Compound & Functional & Result \\
\hline
H–Si(O)–S–Si–Cl dimer (ε = +0.5%) & PBE & ΔE(strain + steric) 1.24 eV per dimer; ionization potential 5.47 eV \\
NC-Si-Si-F surface dimer (ε = +1%) & PBE & ΔE(strain + steric) 0.36 eV per dimer; ionization potential 7.61 eV \\
H–Si–NH–Si–F dimers at +1% strain & PBE & ΔE(strain + steric) -0.02 eV per dimer; ionization potential 4.56 eV \\
Si–Si dimer with its dangling bonds capped by Cl (left) and Br (right) & PBE & ΔE(strain + steric) 0.10 eV per dimer; ionization potential 5.55 eV \\
F–Si(NH)–O–Si–F dimer structure strained to +0.5% & PBE & ΔE(strain + steric) 0.57 eV per dimer; ionization potential 6.01 eV \\
Si–Si dimer with HO– on the left atom and –CH3 on the right under +1.5% applied strain & PBE & ΔE(strain + steric) 0.11 eV per dimer; ionization potential 3.93 eV \\
F-Si(O)(O)-O-Si-OH surface dimer & PBE & ΔE(strain + steric) 0.06 eV per dimer; ionization potential 5.29 eV \\
Cl–Si(O)–Si–Br dimer at a strain of +0.9% & PBE & ΔE(strain + steric) 0.97 eV per dimer; ionization potential 5.56 eV \\
HO–Si–NH–Si(CH2)(O)–CH3 dimer configuration (strain = +0.5%) & PBE & ΔE(strain + steric) 1.74 eV per dimer; ionization potential 3.80 eV \\
H-Si-NH-Si(O)-OCH3 dimer structure at a strain of −1% & PBE & ΔE(strain + steric) 0.76 eV per dimer; ionization potential 3.92 eV \\
silicon dimer terminated by H3C– (left) and –CH3 (right) & PBE & ΔE(strain + steric) 0.25 eV per dimer; ionization potential 3.74 eV \\
oxygen-bridged dimer HO–Si(NH)–O–Si–CN at a strain of +1.5% & PBE & ΔE(strain + steric) 0.48 eV per dimer \\
surface with H2N–Si(O)–CH2–Si–H dimers & PBE & ΔE(strain + steric) 0.94 eV per dimer; ionization potential 3.57 eV \\
H3C-Si(NH)-CH2-Si-H dimer structure (ε = +1.5%) & PBE & ΔE(strain + steric) 1.40 eV per dimer; ionization potential 3.82 eV \\
O-bridged Si dimer terminated by F (left) and H (right) & PBE & ΔE(strain + steric) 0.02 eV per dimer \\
H–Si(O)(O)–Si–CCH dimer under a strain of −0.5% & PBE & ΔE(strain + steric) 0.95 eV per dimer; ionization potential 4.13 eV \\